Calculations on substitutional N at the O site in a-InGaZnO with In:Ga:Zn = 1:4:1 (O site, originally CN = 3 with r(O–Ga) = 1.83, 1.92, 2.15 Å) with HSE06 (relaxed in HSE06) (remark: a learned potential made the glass; not checked against measurements, and a related check on crystals missed; one site in one model; includes a lasting rearrangement of the glass) yield an effective correlation energy U of -0.42 eV. Calculations on O interstitial in amorphous InGaZnO₄ (cooling rate 270 K/ps) (at a site where it rests at charge 0 as a peroxide ion, with O bonded to Ga at 1.84 Å, Zn at 2.01 Å, and O bonded to In at 2.13 Å) with HISS (remark: a learned potential made the glass; not checked against measurements, and a related check on crystals missed; a single hole may be bound too weakly; one site in one model; a lower form of another sort isn't counted) yield an effective correlation energy U of -0.33 eV. With HISS, we obtain for a Si dangling bond with threefold C back-bonding near the nitrided SiO₂/4H-SiC interfaces on the polar c-plane faces (0.7 Å into the 4H-SiC from interface 1, the Si face, (0001), of 4H-SiC against nitrided SiO2) (remark: one site in one model; the same calculation in HSE06 failed its lab check) an effective correlation energy U (charge 0) of 1.49 eV. With DFT (r2SCAN), we obtain for a near-interface interstitial H atom in the pseudomorphic Al₀.₂₅Ga₀.₇₅N-on-GaN(0001) stack (5.2 Å into the Al0.25Ga0.75N from interface 2, the N face, (000-1), of GaN against Al0.25Ga0.75N, bonded to 1 Ga + 1 N at charge +1, bonded to 3 Ga at charge -1) (remark: one site in one model; the same calculation in HSE06 missed its lab check) an effective correlation energy U (charge 0) of -1.59 eV. With DFT (r2SCAN), we obtain for O vacancy in the vicinity of the a-InGaZnO₄/a-Al₂O₃ interface (distance to interface 1 = 5.1 Å, in a-Al₂O₃, Al coordination number 4) (remark: one site in one model; a nearby site is lower; a lower state of another sort isn't counted; a lower structure may be missing; the same calculation in HSE06 missed its lab check) an effective correlation energy U (charge +1) of -0.14 eV. With r²SCAN+rVV10, we obtain for an O vacancy near the interface of amorphous HfO₂ on one-layer MoS₂ (distance to interface 1 = 5.2 Å, in a-HfO₂, Hf coordination number 4) (remark: one site in one model; a nearby site is lower; a lower state of another sort isn't counted; not converged with the cell's size; a lower structure may be missing; the same calculation in HSE06 missed its lab check) an effective correlation energy U (charge +1) of -0.52 eV. Calculations on interstitial molecular O₂ in amorphous indium zinc oxide (In:Zn = 1:2) (average over sites adjacent to voids) with DFT (r2SCAN) (remark: a learned potential made the glass; not checked against measurements, and a related check on crystals missed) yield an effective correlation energy U of 0.33 eV. Calculations on STHs (O-O peroxide defect, q = +2) in a-Ga-Zn-O (Ga/Zn = 1/1) (within a few Å of a VBM O site, initial bonds: O–Zn 1.90 Å, O–Zn 1.91 Å, O–Zn 1.93 Å) with DFT (r2SCAN) (remark: a learned potential made the glass; not checked against measurements, and a related check on crystals missed; a single hole may be bound too weakly; one site in one model; the holes would rather be in the valence band) yield an effective correlation energy U of 0.08 eV. Calculations on substitutional N at the O site in a-InGaZnO with In:Ga:Zn = 2:1:3 (site: O, original bond lengths: O–Zn 1.98 and 2.02 Å, O–In 2.07 and 2.23 Å) with HISS (remark: a learned potential made the glass; not checked against measurements, and a related check on crystals missed; a single hole may be bound too weakly; one site in one model) yield an effective correlation energy U of 0.12 eV. Calculations on interstitial hydrogen near the interface between amorphous HfO₂ and the underlying amorphous InGa₃Zn₂O₈ (within amorphous HfO₂, 3.8 Å off interface 2, attached to 1 O in charge state q = +1, to 3 Hf in charge state q = -1) with TASK (remark: one site in one model; includes a wider rearrangement of the stack; the same calculation in HSE06 missed its lab check) yield an effective correlation energy U (charge 0) of -3.73 eV. With HISS, we obtain for the +2 charge state of the peroxide created when holes self-trap in amorphous Ga₂O₃ (within a few Å of a VBM O site, initial bonds: O–Ga 1.81 Å, O–Ga 1.90 Å, O–Ga 1.94 Å) (remark: a learned potential made the glass; not checked against measurements, and a related check on crystals missed; a single hole may be bound too weakly; one site in one model; includes a lasting rearrangement of the glass) an effective correlation energy U of -0.11 eV. With DFT (r2SCAN), we obtain for O at an interstitial site in amorphous Ga-Zn oxide (Ga:Zn = 2:1 at. ratio) (site of a peroxide dumbbell at defect charge 0, one O lying 1.90 Å from Ga and 2.15 and 2.31 Å from two Zn, its partner 2.01 and 2.04 Å from two Zn) (remark: a learned potential made the glass; not checked against measurements, and a related check on crystals missed; a single hole may be bound too weakly; one site in one model) an effective correlation energy U of 0.21 eV. With HISS, we obtain for a near-interface V_O at the 4H-SiC(0001)/Al₂O₃ interface (amorphous Al₂O₃ on 4H-SiC(0001) (Si face), interface no. 1, 5.4 Å from the interface into the Al₂O₃, site with 3 Al nearest neighbours) (remark: one site in one model; includes a wider rearrangement of the stack; a lower structure may be missing; the same calculation in HSE06 missed its lab check) an effective correlation energy U (charge +1) of -1.07 eV. With DD-PBE0, we obtain for O at an interstitial site in amorphous In-Ga oxide (In:Ga = 2:1 at. ratio) (at a site where it rests at charge 0 as a peroxide ion, with O bonded to In at 2.18 Å, In at 2.23 Å, In at 2.26 Å, and O bonded to In at 2.17 Å, In at 2.43 Å, In at 2.56 Å) (remark: a learned potential made the glass; not checked against measurements, and a related check on crystals missed; a single hole may be bound too weakly; one site in one model) an effective correlation energy U of -0.94 eV. With HSE06 (relaxed in HSE06), we obtain for interstitial O in amorphous Ga-Zn oxide (Ga:Zn = 1:5) (at a site where it rests at charge 0 as a peroxide ion, with O bonded to Zn at 1.93 Å, Zn at 2.08 Å, and O bonded to Zn at 1.94 Å, Zn at 1.98 Å) (remark: a learned potential made the glass; not checked against measurements, and a related check on crystals missed; one site in one model; includes a lasting rearrangement of the glass; a lower form of another sort isn't counted) an effective correlation energy U of -1.36 eV. With DFT (r2SCAN), we obtain for a Si vacancy close to the interface of a Si₀.₇₅Ge₀.₂₅ epilayer pseudomorphically strained to Si(001) (4.8-Å depth into Si₀.₇₅Ge₀.₂₅ relative to interface 1, bonded to 4 Si atoms) (remark: one site in one model; a nearby site is lower; a lower state of another sort isn't counted; includes a wider rearrangement of the stack; the same calculation in HSE06 missed its lab check) an effective correlation energy U (charge -1) of 0.23 eV. With HISS, we obtain for a Si dangling bond (backed by three Si, a centre of the Pb family) near the interface of Si₄O₅N₂ layer on Si(001) (Si side of interface 1, d = 0.9 Å) (remark: one site in one model; the same calculation in HSE06 failed its lab check) an effective correlation energy U (charge 0) of 1.49 eV. With HSE06 (relaxed in HSE06), we obtain for a +2 charged peroxide defect (self-trapped holes) in amorphous indium gallium zinc oxide (In:Ga:Zn = 3:1:1) (within a few Å of an O site at the valence band maximum, originally coordinated to one Zn (1.93 Å) and three In (2.15, 2.22, 2.26 Å)) (remark: a learned potential made the glass; not checked against measurements, and a related check on crystals missed; one site in one model; includes a lasting rearrangement of the glass) an effective correlation energy U of -0.99 eV. Calculations on a Ge vacancy near the interface of SiO2 on relaxed Si0.75Ge0.25(001) (Si₀.₇₅Ge₀.₂₅ side of interface 1, d = 7.9 Å, NN = 1 Ge + 3 Si) with TASK (remark: one site in one model; not converged with the cell's size; the same calculation in HSE06 missed its lab check) yield an effective correlation energy U (charge -1) of 0.46 eV and an effective correlation energy U (charge -2) of 0.77 eV. With HISS, we obtain for O at an interstitial site in amorphous In-Ga oxide (In:Ga = 1:1 at. ratio) (at a site where it rests at charge 0 as a peroxide ion, with O bonded to Ga at 1.96 Å, Ga at 2.01 Å, and O bonded to Ga at 1.89 Å) (remark: a learned potential made the glass; not checked against measurements, and a related check on crystals missed; a single hole may be bound too weakly; one site in one model) an effective correlation energy U of -0.63 eV. With hybrid DFT (HSE06), we obtain for interstitial hydrogen near the interface between amorphous SiO₂ and the underlying amorphous InGaZnO₄ (within amorphous InGaZnO₄, 1.0 Å off interface 1, attached to 1 O in charge state q = +1, to 2 Ga in charge state q = -1) (remark: one site in one model; this method missed its lab check) an effective correlation energy U (charge 0) of -4.19 eV. Calculations on O vacancy in the vicinity of the a-In₃GaZn₂O₈/a-Al₂O₃ interface (a-In₃GaZn₂O₈ side, 1.1 Å from interface 1, local coordination 1 Ga + 1 In + 1 Zn) with hybrid DFT (HSE06) (remark: one site in one model; includes a wider rearrangement of the stack; not converged with the cell's size; a lower structure may be missing; this method missed its lab check) yield an effective correlation energy U (charge +1) of -0.31 eV. With DFT (r2SCAN), we obtain for a Ga vacancy near the interface of Al2O3 on GaN(0001) (6.1 Å into the GaN from interface 1, the Ga face, (0001), of GaN against Al2O3, at a site bonded to 4 N) (remark: one site in one model; the same calculation in HSE06 missed its lab check) an effective correlation energy U (charge -1) of 0.40 eV and an effective correlation energy U (charge -2) of 0.37 eV. With DFT (r2SCAN), we obtain for a Si dangling bond (backed by three Si, a model of the Pb1 centre) near the interface of SiO₂/Si(001) interface (model 3) (Si side of interface 1, d = 1.1 Å) (remark: one site in one model; the same calculation in HSE06 failed its lab check) an effective correlation energy U (charge 0) of 0.97 eV.